First-principles data

monoclinic ZrO2 (P21/c, monoclinic), fluorine–nitrogen complex (F(O)–N(O)), charge -1, spin 1/2, on the O site with 4 Zr at a mean 2.21 Å and the O site with 3 Zr at a mean 2.09 Å, about C1 symmetry, nucleus: Zr with 7 O at 2.08 to 2.26 Å, 3.24 Å from the atom with the most spin by DD-PBE0 on HSE06 geometries (remark: hardly checked against measurements for such a metal; much of the isotropic part may be the PAW potential's error; the isotropic part is numerically unsure by about 3 MHz; the orbital term is left out, and may be large; the isotropic part lacks core polarization) -> isotropic component of the ⁹¹Zr hyperfine tensor 33.1 MHz